Computed values

[HSE06] H-occupied O vacancy in amorphous In-Y oxide with In:Y = 5:1, per-site values, averaged (remark: a learned potential made the glass; not checked against measurements; leaves out levels buried in the valence band, so may be too shallow; some of its traps are shallow in r2SCAN, and may ionise in a larger cell): E_KS − E_CBM for the filled defect level, q = -1 = -0.60 eV
[PBEsol] C-type O3Y2, Fe interstitial, in the energetically most favorable arrangement on its migration route (remark: a rival form or path lies close; the supercell may bias an open shell's anisotropy; not checked against measurements): lowest eigenvalue of the elastic dipole tensor in charge state 0 (positive for lattice expansion) = 4.0 eV, intermediate principal elastic dipole component, charge 0 (sign convention: positive = expansive) = 4.0 eV, largest principal value of the elastic dipole tensor in charge state 0 (positive for lattice expansion) = 7.0 eV
[rev-vdW-DF2] 5-layer stack of BN in Ab Ba Cb Ba Ab stacking, stacking listed bottom to top, anions in uppercase (remark: not checked against measurements; this method probably binds layers somewhat too strongly): interlayer binding energy per van der Waals gap = 21.23 meV/Å²
[ωB97M-V/SMD//B3LYP-D4 with 12 explicit outer waters] the aqueous equilibrium [Rh(NH3)(H2O)5]³⁺ + NH3 ⇌ [Rh(NH3)2(H2O)4]³⁺ + H2O (remark: this method missed its lab check; the method's mean absolute error on like measurements is 2.5 log units): binding constant expressed as log10 K at 25 °C = 9.9, standard Gibbs free energy change for the reaction at 25 °C = -56.3 kJ mol⁻¹
[LDA] polar orthorhombic (Pca21) HfO2 with Si on 6.25% of the cation sites and Sn on 6.25% of the cation sites, stress-free, one quasi-random Hf28Si2Sn2O64 cell, uniform polarization reversal with the polar and spacer layers swapping roles (remark: not checked against measurements; the polar phase is strongly distorted; the band's highest image may be no saddle): ferroelectric switching barrier = 46.2 meV per formula unit
[transition-state theory on r2SCAN+rVV10] α-cristobalite SiO2(101) with 4.9 single silanols per nm², reaction O-AlMe(OiPr)* + H2O2 → O-Al(OMe)(OiPr)* + H2O (oxidant's insertion; following O-H* + AlMe2(OiPr) → O-AlMe(OiPr)* + CH4; the grafted Al is bonded to one O and one OH of the surface), 1.63 nm² cell (remark: not checked against measurements): log10 of the gas-surface reaction rate per available site (s⁻¹) at a reactant partial pressure of 1 Torr and 100 °C = -1.3, log10 of the gas-surface reaction rate per available site (s⁻¹) at a reactant partial pressure of 1 Torr and 200 °C = -0.4, log10 of the gas-surface reaction rate per available site (s⁻¹) at a reactant partial pressure of 1 Torr and 300 °C = 0.2, log10 of the gas-surface reaction rate per available site (s⁻¹) at a reactant partial pressure of 1 Torr and 400 °C = 0.7, decadic logarithm of the unimolecular rate constant (s⁻¹) for reaction of the adsorbed complex at 100 °C = -0.6, decadic logarithm of the unimolecular rate constant (s⁻¹) for reaction of the adsorbed complex at 200 °C = 2.6
[r2SCAN+rVV10] SH/H-terminated Ge(100)-(2×1), one SH and one H per dimer, with the SH groups all on one side of the row, etch step (*Ge)2(*GeH)Ge(SH) + HF(g) → (*Ge)(*GeH)GeF(SH) + *GeH (HF breaking the Ge-Ge back bond), initial-state site: d(Ge–S) = 2.26 Å, d(Ge–Ge) = 2.45, 2.46, 2.50 Å, cell area 1.28 nm² (remark: this method missed its lab check on barriers; a lower path may exist): intrinsic activation energy (relative to the adsorbed reactant) = 1.97 eV, E_TS relative to the separated reactants = 1.45 eV, reverse reaction barrier = 1.07 eV
[r2SCAN+rVV10] H-adsorbed GaN(10-10) (θ = 4.1 H/nm², initially adsorbate-free surface), cell area 0.99 nm² (remark: from a provisional projection): average N-Ga back-bond ICOHP before surface modification (bonds that stay intact, surface N that receives 1 added H) = -7.05 eV, bond-averaged ICOHP for intact back bonds from surface N with 1 added H to neighboring Ga, after modification = -5.53 eV
[r2SCAN+rVV10] free-standing (001)-oriented anatase TiO2 film (I41/amd, 6 cation layers thick), 2×2 supercell, 6 HF adsorbed on each surface per 57 Å² cell (remark: not checked against measurements): tensile (+) or compressive (−) surface stress along the cell's 7.55 Å axis = 1.28 N/m, surface stress component perpendicular to the 7.55 Å axis (positive in tension) = -0.34 N/m
[PBEsol on HSE06 geometries] a-Al2O3/a-SiO2 stack, O vacancy (charge +2; 2.9 Å into the amorphous SiO2 from the interface; nearest its centre are O at 2.3 Å, Si at 2.4 Å and O at 2.5 Å) in a stack (remark: atoms' shifts narrowly missed their lab check; one small model of the interface): defect-induced initial-state ΔE_B(O 1s) for one atom at a distance of 2.9 Å from the defect center = 1.14 eV, defect-induced initial-state ΔE_B(O 1s) for one atom at a distance of 3.2 Å from the defect center = 1.56 eV, defect-induced initial-state ΔE_B(O 1s) for one atom at a distance of 3.5 Å from the defect center = 1.02 eV, defect-induced O 1s BE shift without final-state effects (one atom 3.6 Å from the defect center, lower signed value of the 2 site types there) = 1.83 eV, initial-state contribution to the defect-induced O 1s binding-energy shift ΔE_B of an individual atom 3.6 Å from the defect center (algebraically higher of 2 distinct shifts at that distance) = 3.47 eV, defect-induced initial-state ΔE_B(O 1s) for one atom at a distance of 3.7 Å from the defect center = 1.14 eV
[RPBE on r2SCAN+rVV10 geometries] single Sc atom on freestanding 1H-phase MoSe2 monolayer with both Se atoms removed from each of two neighbouring columns (remark: the same calculation in r2SCAN+rVV10 missed its lab check): binding energy at the most stable site, relative to the free atom (positive = bound) = 4.82 eV, penetration transition-state energy vs. free atom = -3.27 eV, energy at the most stable site relative to an adatom on the pristine sheet = -3.52 eV, transition-state energy for passing through the sheet, relative to an adatom on the pristine sheet = -1.97 eV
[CCSD(T)//ωB97X-D3(BJ)] In(CH3)3 + HN(CH3)2 → In(N(CH3)2)(CH3)2 + CH4 (protonolysis, gas phase): molar reaction enthalpy Δ_rH at T = 298 K = -54.0 kJ mol⁻¹
[RPBE ΔSCF on r2SCAN+rVV10 geometries] bare Co(0001), surface Co atom (bonded to H and 9 Co, and to Ge of the adsorbate; 0.1 Å above the adsorbate-free surface's top heavy atom; one of 2 alike) beside the adsorbed product of the step GeH4 → GeH3* + H*, coverage 1.19 per nm² (remark: its lab check passed, but had no case like this; the product may have lower forms; about the mean of a spin-split line): ΔBE(Co 2p3/2) vs. the substrate peak = -0.01 eV
[LAK on r2SCAN geometries] amorphous InZnO_x (In/Zn = 1/2), Zn atom (bonded to 4 O; 3.93 Å from the defect) at interstitial H (charge +1; as a hydroxyl; nearest metals Zn at 2.4 Å, Zn at 2.5 Å, Zn at 2.6 Å, In at 2.7 Å and Zn at 3.0 Å) (remark: such values missed their lab check; a learned potential made the glass): zinc-67 quadrupolar coupling C_Q = 24.6 MHz
[binary-encounter-Bethe (BEB) theory on Hartree-Fock orbitals with an ωB97M-V threshold] gaseous RhOCl, name: chlorooxorhodium (remark: not checked against measurements; its ionization threshold is unsure): electron-impact total ionization cross section (TICS) at 12 eV = 0.208 Å², electron-impact total ionization cross section (TICS) at 15 eV = 1.13 Å²
[ωB97M-V/C-PCM//B3LYP-D4] aqueous cleavage of the Al-O bond of [AlF2(H2O)3-OH2]⁺ by water, solvent exchange reaction in pure water, 3 more waters included explicitly (remark: this method missed its lab check; ωB97M-V's barriers on metals are below measured ones): ΔG‡(25 °C, largest rise from reactants or any earlier minimum) = 45.9 kJ mol⁻¹, log10(k_Eyring/s⁻¹) per bond at 25 °C in pure water = 4.8